r2SCAN+rVV10 gives the etch step (*O)SiF3 + Cl(g) → *O• + SiClF3(g) (Cl• breaking the last Si-O back bond, from the Si side; once the site has reacted with 2 HF) on amorphous-phase SiO2, θ(F) = 4.1 nm⁻² (at a site where one Si atom starts bonded to F at 1.56, F at 1.57, F at 1.57, O at 1.60 Å, 1.45 nm² cell) (remark: one patch of a glass that a learned potential made; one site of one small amorphous model; the surface is metastable, as it has a lower form) a Si-Cl distance at the transition state (a bond that the reaction forms) of 2.06 Å, a Si-O distance at the transition state (a bond that the reaction breaks) of 2.07 Å and a lower bound on the transition state's imaginary frequency of 163 cm-1.